Simulation summary

[HSE06 ΔSCF on r2SCAN geometries] β-gallium oxide [C2/m], complex of Al at the Ga position and interstitial Ga, charge +1, on the Ga site with 4 O at 1.84 to 1.87 Å, atom: Al with 4 O at 1.72 to 1.83 Å and 1 Ga at 2.60 Å, part of the defect (remark: such values missed their lab check, which had only other elements): core-level Al 2p binding-energy shift (relative to Al on Ga's site at charge 0) = 0.04 eV
[rev-vdW-DF2//r2SCAN+rVV10] hydroxylated monoclinic HfO2(-111) with 2.3 terminal OH, 2.3 bridging OH and 2.3 H2O per nm², with CO adsorbed, molecular adsorption, coverage 0.76 nm⁻² (remark: not checked against measurements): adsorption energy (negative if bound) = -0.42 eV
[rev-vdW-DF2//r2SCAN+rVV10] stepped Cl-covered Si(001)-(2×1) with SB steps of the rebonded type, reaction SiH4(g) + Cl* → SiH3* + HCl(g) (exchange with a surface group; the two bonds swap partners) at a surface Si atom that is rebonded to a step, lateral cell area of 4.73 nm² (remark: not checked against measurements): activation barrier (from the adsorbed state) = 1.73 eV, transition-state energy (relative to the separated reactants) = 1.50 eV, reverse barrier (from the adsorbed products) = 0.96 eV, overall barrier (largest rise from any state to a later one, desorption included) = 1.73 eV
[PBEsol on r2SCAN+rVV10 geometries] capacitor at V = 0 (film: wurtzite Al0.67Sc0.33N (0001), both electrodes: TiN (111) with Ti termination), 8 cation planes thick, ordered alloy with zigzag chains of the rarer cation, rock-salt TiN strained to fit the film, abrupt single-domain model, with 1/3 N removed for each outermost cation at its top interface, polarized toward the top interface (remark: not checked against measurements; the electrode is strained by up to 5.6%): shift of the top interface's electron barrier from the stoichiometric interface's = -1.11 eV
[DFT (PBEsol)] polar orthorhombic (Pca21) ZrO2 with Si on 12.5% of the cation sites, with the dopants filling adjacent cation planes in turn, normal to the polar phase's a axis, stress-free, Zr28Si4O64 cell, single domain, axis 1 the long one and 3 along the polarization as counted from fluorite (remark: not checked against measurements; functionals disagree widely): piezoelectric constant e33 = -1.45 C/m²
[CCSD(T)//ωB97X-D3(BJ)] H-loss channel forming HSCH2CH2S⁻ in DEA to gaseous HSCH2CH2SH, parent molecule: 1,2-ethanedithiol (remark: not checked against measurements): thermochemical threshold energy at 0 K = 1.35 eV
[DFT (r2SCAN)] amorphous In2O3, In atom (bonded to 4 O; 3.84 Å from the defect) at an O vacancy (charge 0; the missing O was bonded to 3 In; nearest metals In at 1.7 Å, In at 2.0 Å, In at 2.6 Å, In at 3.8 Å and In at 3.8 Å) (remark: not checked against measurements; a learned potential made the glass; it may ionize in a larger cell; with the core hole its sign may differ): initial-state In 1s binding-energy shift (relative to its element's mean in the defect-free film) = 0.43 eV, initial-state In 1s binding-energy shift (relative to the same atom without the defect) = 0.10 eV
[LAK on r2SCAN geometries] non-crystalline In–Ga–Zn oxide with [In]:[Ga]:[Zn] = 5:1:6, O atom (bonded to 1 In and 3 Zn; 2.96 Å from the defect) at an O vacancy holding one H (charge -1; as H on metal; the missing O was bonded to 2 In and 2 Zn; nearest metals Zn at 1.8 Å, In at 2.0 Å, Zn at 2.3 Å, In at 2.7 Å and In at 3.7 Å) (remark: such values missed their lab check; a learned potential made the glass; it may ionize in a larger cell; metals trap two of the electrons, and in HSE06 such forms are almost never as stable as charge +1; the sign means little, as η is near 1): quadrupole coupling C_Q of ¹⁷O = -2.18 MHz
[PW6B95-D3(BJ)//ωB97X-D3(BJ)] the gas-phase ligand exchange MoCl5 + Zn(C2H5)2 → Mo(C2H5)Cl4 + Zn(C2H5)Cl (remark: not checked against measurements): activation enthalpy at 298 K (from separated reactants, doublet path) = -30.6 kJ/mol
[RPBE] O on an interstitial site of the asymmetric 53° grain boundary (12,-10,-2,3)/(-4,-6,10,13) of hcp Ru, site at rank 3 of 161 in descending stability according to a machine-learned interatomic potential, solute atoms per area 0.77 nm⁻² (remark: not checked against measurements): segregation energy from its most stable site in bulk Ru (negative if bound) = -2.24 eV
[LDA on r2SCAN+rVV10 geometries] Y in place of Al paired with O in place of N at the 180° domain wall on (10-10) in wurtzite AlN, the zigzag inversion boundary IDB*, charge +1, defect at (0.333, 0.667, 0) and (-0.333, 0.333, 0) of the non-polar parent's cell, one defect per 93 Å² of wall, wall moving held flat (remark: not checked against measurements; uncorrected for its images' field, which can attract the wall): highest overall climb for the wall to pass the defect (easier direction) = 3.193 eV, highest overall climb for the wall to pass the defect (harder direction) = 3.225 eV
[DFT (r2SCAN)] amorphous In-Ga-Zn oxide (In:Ga:Zn = 1:4:1), O atom (bonded to 2 Ga and 1 Zn; 2.70 Å from the defect) at an O vacancy (charge 0; the missing O was bonded to 1 In and 1 Ga; nearest metals Ga at 1.6 Å, In at 1.7 Å, Ga at 2.8 Å, Zn at 3.0 Å and Ga at 3.7 Å) (remark: not checked against measurements; a learned potential made the glass; with the core hole its sign may differ): initial-state O 1s binding-energy shift (relative to its element's mean in the defect-free film) = 0.12 eV, initial-state O 1s binding-energy shift (relative to the same atom without the defect) = 0.07 eV
[ωB97M-V//ωB97X-D3(BJ)] breakup of the free negative ion ScCl3(C2H4)⁻ into ScCl2(C2H4) and Cl⁻ fragments (remark: not checked against measurements): dissociation energy at 0 K = 2.86 eV
[PBEsol on HSE06 geometries] α-quartz silica [P3_221], complex of F at the O position and F in an interstitial position, charge -1, spin 1/2, about C1 symmetry, nucleus: O with 2 Si at 1.61 to 1.65 Å, 1.65 Å from the atom with the most spin (remark: this charge is never the stable one): isotropic ¹⁷O hyperfine coupling a = -58.5 MHz, axial ¹⁷O hyperfine coupling b (A∥ = a + 2b) = -4.01 MHz, quadrupole coupling eQVzz/h of ¹⁷O = -5.44 MHz, net spin on the atom (in its Voronoi cell) = 0.029 electrons
[CCSD(T)//ωB97X-D3(BJ)] gas-phase dissociative electron attachment e⁻ + GeH2Et → GeHEt⁻ + H (remark: not checked against measurements): thermochemical threshold energy at 0 K = 1.56 eV
[RPBE//rev-vdW-DF2] surface reaction CH3N(CH)CH2_ads → CH3N(CH)CH_ads + H_ads on single-crystal Ir(111) (remark: not checked against measurements): reaction energy (each species adsorbed separately) = -0.36 eV